compound	symmetry	system	functional	remark	result
beta-Si<sub>3</sub>N<sub>4</sub>	-	interstitial oxygen	HSE	shallow levels aren't counted	highest thermodynamically stable charge state 1 e
wurtzite AlN	P63mc	Be on Al's site next to Si on Al's site	HSE	shallow levels aren't counted	highest thermodynamically stable charge state 1 e; most negative thermodynamically stable charge state 0 e
polar orthorhombic HfO<sub>2</sub>	Pca2<sub>1</sub>, orthorhombic	strontium on the hafnium site	HSE	the host may rearrange around Sr_Hf(+2); shallow levels aren't counted	highest thermodynamically stable charge state 2 e
Si	-	gold–tellurium complex (Au<sub>Si</sub>–Te<sub>Si</sub>)	HSE	shallow levels aren't counted	highest thermodynamically stable charge state 1 e; most negative thermodynamically stable charge state -1 e